First-principles data

r2SCAN+D3(BJ) predicts that Li<sub>4</sub>CuNCl<sub>2</sub>(100) (Immm) (3.6-Å-thick slab) has an electron affinity χ of 2.63 eV.
r2SCAN gives HfAu<sub>2</sub>Al(10-10) (P6<sub>3</sub>/mmc) (3.8-Å-thick slab) a calculated electronic band gap of 0.00 eV.
r2SCAN+rVV10 gives Nb replacing Si (Nb<sub>Si</sub>) (site 1 of 2) in 4H-SiC (substituted fraction x = 1/16) a ΔE<sub>sub</sub> of 3.44 eV.
r2SCAN+D3(BJ) gives Cu<sub>2</sub>Bi<sub>2</sub>O<sub>2</sub>SSe (P4mm) an effective mass of electrons of 0.27 m_e.